First-principles data

| Formula | Space group | Functional | Volume [Å³/atom] |
|---|---|---|---|
| Rb2K2P3 | Cmcm | r2SCAN+rVV10 | 31.5 |
| hexagonal Nd$_{3}$WO$_{6}$(BO$_{3}$) | P6$_{3}$ | r2SCAN | 13.0 |
| orthorhombic VMo$_{5}$ | Cmmm | r2SCAN | 15.2 |
| orthorhombic Ir$_{2}$AuZn$_{8}$ | Cmmm | r2SCAN | 15.2 |